Computed values

adlayer of PF3 on Si-terminated IrSi(011) (axes b < a < c), slab area 1.57 × 10⁻¹⁴ cm² per cell; r²SCAN+rVV10//rev-vdW-DF2 (remark: not checked against measurements; the surface itself rearranges; at best metastable in rev-vdW-DF2; a forced packing, past saturation; lies above a mixture of thinner and denser layers in rev-vdW-DF2); coverage-averaged adsorption energy at 5.7/nm², per adsorbate, negative when stable: -1.21 eV
adsorbed C6H6 layer on Mo–N-terminated β-phase Mo2N(001), slab area 1.62 × 10⁻¹⁴ cm² per cell; r²SCAN+rVV10//rev-vdW-DF2 (remark: not checked against measurements); coverage-averaged adsorption energy at 0.6/nm², per adsorbate, negative when stable: -2.88 eV; coverage-averaged adsorption energy at 1.2/nm², per adsorbate, negative when stable: -2.89 eV; coverage-averaged adsorption energy at 1.9/nm², per adsorbate, negative when stable: -2.90 eV; coverage-averaged adsorption energy at 2.5/nm², per adsorbate, negative when stable: -2.44 eV
an adlayer of C2H4 on Si-terminated MnP-type RhSi(011) (axes b < a < c), 1.58 nm² cell; r²SCAN+rVV10//rev-vdW-DF2 (remark: not checked against measurements; a forced packing, past saturation); coverage-averaged adsorption energy at 6.3/nm², per adsorbate, negative when stable: -0.80 eV; coverage-averaged adsorption energy at 7.6/nm², per adsorbate, negative when stable: 0.10 eV
an adlayer of NO on Ni/Si-terminated NiSi(111), 1.16 nm² cell; rev-vdW-DF2 (remark: not checked against measurements; the surface itself rearranges; at best metastable in rev-vdW-DF2; the program warned about an electronic state); coverage-averaged adsorption energy at 13.0/nm², per adsorbate, negative when stable: -1.42 eV
an adlayer of NO on N-terminated ε-TaN(10-11), 1.12 nm² cell; r²SCAN+rVV10//rev-vdW-DF2 (remark: not checked against measurements; may be too high, as it was run without spin); coverage-averaged adsorption energy at 0.9/nm², per adsorbate, negative when stable: -4.65 eV; coverage-averaged adsorption energy at 1.8/nm², per adsorbate, negative when stable: -4.64 eV; coverage-averaged adsorption energy at 2.7/nm², per adsorbate, negative when stable: -4.55 eV; coverage-averaged adsorption energy at 3.6/nm², per adsorbate, negative when stable: -4.44 eV
surface-bound C6H6 on the (321) facet of molybdenum, slab area 1.11 × 10⁻¹⁴ cm² per cell; r²SCAN+rVV10//rev-vdW-DF2 (remark: not checked against measurements); coverage-averaged adsorption energy at 0.9/nm², per adsorbate, negative when stable: -2.82 eV; coverage-averaged adsorption energy at 1.8/nm², per adsorbate, negative when stable: -2.77 eV; coverage-averaged adsorption energy at 2.7/nm², per adsorbate, negative when stable: -2.31 eV; coverage-averaged adsorption energy at 3.6/nm², per adsorbate, negative when stable: -1.72 eV
adsorbed layer of 1,3-C6H8 on Rh(111), 1.01 nm² cell, chd: 1,3-cyclohexadiene; RPBE//rev-vdW-DF2 (remark: not checked against measurements; a forced packing, past saturation); coverage-averaged adsorption energy at 4.0/nm², per adsorbate, negative when stable: 0.73 eV
adsorbed layer of ethylbenzene (PhEt) molecules on the (10-11) face of Ru, 1.59 nm² cell, PhEt: ethylbenzene; r²SCAN+rVV10//rev-vdW-DF2 (remark: not checked against measurements; at best metastable in rev-vdW-DF2; a forced packing, past saturation); coverage-averaged adsorption energy at 3.2/nm², per adsorbate, negative when stable: -1.76 eV
AlF overlayer on the Al-terminated (110) face of γ-TiAl, slab area 1.37 × 10⁻¹⁴ cm² per cell; RPBE//rev-vdW-DF2 (remark: not checked against measurements; lies above a mixture of thinner and denser layers in rev-vdW-DF2); coverage-averaged adsorption energy at 6.6/nm², per adsorbate, negative when stable: -1.73 eV
surface-bound NO on the (111) facet of platinum, slab area 1.29 × 10⁻¹⁴ cm² per cell; optB88-vdW//rev-vdW-DF2; coverage-averaged adsorption energy at 12.4/nm², per adsorbate, negative when stable: -1.38 eV
Mo/Si-terminated tetragonal MoSi2(110) surface with an adsorbed PF3 layer, slab area 1.25 × 10⁻¹⁴ cm² per cell; RPBE//rev-vdW-DF2 (remark: not checked against measurements); coverage-averaged adsorption energy at 5.6/nm², per adsorbate, negative when stable: -0.92 eV
an adlayer of NO on Si-terminated Mo5Si3(110), 1.01 nm² cell; rev-vdW-DF2 (remark: not checked against measurements); coverage-averaged adsorption energy at 1.0/nm², per adsorbate, negative when stable: -2.83 eV; coverage-averaged adsorption energy at 4.0/nm², per adsorbate, negative when stable: -2.47 eV; coverage-averaged adsorption energy at 5.0/nm², per adsorbate, negative when stable: -2.32 eV; coverage-averaged adsorption energy at 6.0/nm², per adsorbate, negative when stable: -2.23 eV
CH3 adsorbed on Al/Sc-terminated Al3Sc(111), slab area 1.16 × 10⁻¹⁴ cm² per cell; r²SCAN+rVV10//rev-vdW-DF2 (remark: not checked against measurements); coverage-averaged adsorption energy at 0.9/nm², per adsorbate, negative when stable: -2.06 eV; coverage-averaged adsorption energy at 3.4/nm², per adsorbate, negative when stable: -2.08 eV; coverage-averaged adsorption energy at 5.2/nm², per adsorbate, negative when stable: -2.00 eV; coverage-averaged adsorption energy at 6.9/nm², per adsorbate, negative when stable: -1.96 eV; coverage-averaged adsorption energy at 8.6/nm², per adsorbate, negative when stable: -1.85 eV; coverage-averaged adsorption energy at 10.3/nm², per adsorbate, negative when stable: -1.79 eV
surface-bound CO on the (111) facet of iridium, slab area 1.03 × 10⁻¹⁴ cm² per cell; optB88-vdW//rev-vdW-DF2; coverage-averaged adsorption energy at 13.6/nm², per adsorbate, negative when stable: -1.60 eV; coverage-averaged adsorption energy at 15.5/nm², per adsorbate, negative when stable: -1.45 eV
adlayer of CO on Si-terminated PtSi(011) (axes b < a < c), slab area 1.58 × 10⁻¹⁴ cm² per cell; optB88-vdW//rev-vdW-DF2 (remark: not checked against measurements; the surface itself rearranges; at best metastable in rev-vdW-DF2); coverage-averaged adsorption energy at 7.6/nm², per adsorbate, negative when stable: -0.57 eV; coverage-averaged adsorption energy at 10.8/nm², per adsorbate, negative when stable: -0.36 eV
NO/Al3Ta(110) adlayer system with Al termination, slab area 1.4 × 10⁻¹⁴ cm² per cell; RPBE//rev-vdW-DF2 (remark: not checked against measurements); coverage-averaged adsorption energy at 0.7/nm², per adsorbate, negative when stable: -1.79 eV
an adlayer of NH3 on Si-terminated C49-TiSi2(021) (axes a < c < b), 1.36 nm² cell; rev-vdW-DF2 (remark: not checked against measurements; at best metastable in rev-vdW-DF2); coverage-averaged adsorption energy at 5.2/nm², per adsorbate, negative when stable: -0.39 eV
adlayer of tmeda on Si-terminated CoSi2(111), 1.49 nm² cell, tmeda: tetramethylethylenediamine; RPBE//rev-vdW-DF2 (remark: not checked against measurements; lies above a mixture of thinner and denser layers in rev-vdW-DF2); coverage-averaged adsorption energy at 2.0/nm², per adsorbate, negative when stable: 0.01 eV
NO adsorbed on Al/Co-terminated CoAl(110), slab area 0.91 × 10⁻¹⁴ cm² per cell; r²SCAN+rVV10//rev-vdW-DF2 (remark: not checked against measurements; lies above a mixture of thinner and denser layers in rev-vdW-DF2; the energy of spin polarization is rev-vdW-DF2's; the slab's lower magnetic state isn't used); coverage-averaged adsorption energy at 11.0/nm², per adsorbate, negative when stable: -2.16 eV
an adlayer of CO on W(110), 1.14 nm² cell; RPBE//rev-vdW-DF2 (remark: a forced packing, past saturation); coverage-averaged adsorption energy at 17.6/nm², per adsorbate, negative when stable: -0.34 eV
CO adsorbed on Co/Si-terminated CoSi(100), slab area 1.17 × 10⁻¹⁴ cm² per cell; r²SCAN+rVV10//rev-vdW-DF2 (remark: not checked against measurements; at best metastable in rev-vdW-DF2; a forced packing, past saturation; the slab's lower magnetic state isn't used); coverage-averaged adsorption energy at 14.5/nm², per adsorbate, negative when stable: -0.89 eV
adsorbed 1,5-COD layer on Cu(111), 1.41 nm² cell, cod: 1,5-cyclooctadiene; r²SCAN+rVV10//rev-vdW-DF2 (remark: not checked against measurements); coverage-averaged adsorption energy at 0.7/nm², per adsorbate, negative when stable: -0.97 eV
CO/Al3Ti(110) adlayer system with Al termination, slab area 1.4 × 10⁻¹⁴ cm² per cell; rev-vdW-DF2 (remark: not checked against measurements); coverage-averaged adsorption energy at 0.7/nm², per adsorbate, negative when stable: -1.27 eV; coverage-averaged adsorption energy at 2.1/nm², per adsorbate, negative when stable: -1.20 eV; coverage-averaged adsorption energy at 4.3/nm², per adsorbate, negative when stable: -1.08 eV
CH3 overlayer on δ-Ni2Si(100) with Ni termination (Miller indices for b < a < c), slab area 1.05 × 10⁻¹⁴ cm² per cell; optB88-vdW//rev-vdW-DF2 (remark: not checked against measurements); coverage-averaged adsorption energy at 1.0/nm², per adsorbate, negative when stable: -2.10 eV; coverage-averaged adsorption energy at 3.8/nm², per adsorbate, negative when stable: -2.08 eV; coverage-averaged adsorption energy at 5.7/nm², per adsorbate, negative when stable: -2.00 eV; coverage-averaged adsorption energy at 6.7/nm², per adsorbate, negative when stable: -1.98 eV; coverage-averaged adsorption energy at 7.6/nm², per adsorbate, negative when stable: -1.94 eV; coverage-averaged adsorption energy at 8.6/nm², per adsorbate, negative when stable: -1.83 eV
CH3 adsorbed on Si-terminated tetragonal WSi2(112), slab area 1.24 × 10⁻¹⁴ cm² per cell; r²SCAN+rVV10//rev-vdW-DF2 (remark: not checked against measurements; the surface itself rearranges; at best metastable in rev-vdW-DF2; a forced packing, past saturation); coverage-averaged adsorption energy at 12.9/nm², per adsorbate, negative when stable: -1.33 eV; coverage-averaged adsorption energy at 13.7/nm², per adsorbate, negative when stable: -1.12 eV
N(CH3)3 adsorbed on Al/Rh-terminated RhAl(110), slab area 1.01 × 10⁻¹⁴ cm² per cell; rev-vdW-DF2 (remark: not checked against measurements); coverage-averaged adsorption energy at 1.0/nm², per adsorbate, negative when stable: -1.03 eV; coverage-averaged adsorption energy at 2.0/nm², per adsorbate, negative when stable: -0.93 eV; coverage-averaged adsorption energy at 3.0/nm², per adsorbate, negative when stable: -0.70 eV
adlayer of chd on Ru/Si-terminated CsCl-type RuSi(110), 0.97 nm² cell, chd: 1,3-cyclohexadiene; RPBE//rev-vdW-DF2 (remark: not checked against measurements); coverage-averaged adsorption energy at 1.0/nm², per adsorbate, negative when stable: -0.05 eV; coverage-averaged adsorption energy at 2.1/nm², per adsorbate, negative when stable: 0.30 eV; coverage-averaged adsorption energy at 3.1/nm², per adsorbate, negative when stable: 0.81 eV
CO adsorbed on Hf/N-terminated HfN(100), slab area 1.03 × 10⁻¹⁴ cm² per cell; rev-vdW-DF2 (remark: not checked against measurements); coverage-averaged adsorption energy at 11.7/nm², per adsorbate, negative when stable: -0.95 eV; coverage-averaged adsorption energy at 13.6/nm², per adsorbate, negative when stable: -0.80 eV; coverage-averaged adsorption energy at 14.6/nm², per adsorbate, negative when stable: -0.73 eV
adlayer of chd on Al-terminated RuAl(100), 1.07 nm² cell, chd: 1,3-cyclohexadiene; rev-vdW-DF2 (remark: not checked against measurements; a forced packing, past saturation); coverage-averaged adsorption energy at 3.7/nm², per adsorbate, negative when stable: -0.93 eV
NO adlayer on the Si-terminated TiSi(210) surface (b < c < a), slab area 0.97 × 10⁻¹⁴ cm² per cell; RPBE//rev-vdW-DF2 (remark: not checked against measurements); coverage-averaged adsorption energy at 1.0/nm², per adsorbate, negative when stable: -2.37 eV; coverage-averaged adsorption energy at 2.1/nm², per adsorbate, negative when stable: -2.39 eV; coverage-averaged adsorption energy at 4.1/nm², per adsorbate, negative when stable: -2.34 eV; coverage-averaged adsorption energy at 7.2/nm², per adsorbate, negative when stable: -1.72 eV
adsorbed CO on the Al-terminated (001) surface of θ-CuAl2, slab area 1.46 × 10⁻¹⁴ cm² per cell; rev-vdW-DF2 (remark: not checked against measurements; the surface itself rearranges; at best metastable in rev-vdW-DF2); coverage-averaged adsorption energy at 11.6/nm², per adsorbate, negative when stable: -0.87 eV